Computed values

Q: What does GGA-PBE give for CuZnAl4 in I422?
A: The DOS near EF (about ±0.2 eV) is 0.282 states/eV per atom.

Q: What does PBE+D3(BJ) give for the (111) surface of MgCd3 in Pm-3m (10.3 Å film)?
A: The DOS near EF (about ±0.2 eV) is 0.445 states/eV per atom.

Task: estimate the r²SCAN result for the (11-20) surface of AlB2-type MgB2 in P6/mmm (6.2 Å film).
Answer: DOS near EF (about ±0.2 eV) 0.295 states/eV per atom

Q: What does r²SCAN give for the (110) surface of Ni3Sn4 in C2/m (3.9 Å film)?
A: The DOS near EF (about ±0.2 eV) is 0.736 states/eV per atom.